{"compound": "Ni8PtMn3", "space_group": "P4/mmm", "method": "GGA-PBE", "lattice parameter a [Å]": 3.630, "lattice parameter c [Å]": 10.77}
{"compound": "AlB2-type hafnium diboride", "space_group": "P6/mmm", "system": "neutral vacancy on the boron sublattice (VB), 24-atom cell, Hf-rich", "method": "GGA-PBE", "remark": "doubtful: it includes the strain energy of another functional's geometry", "E_f [eV]": 2.06}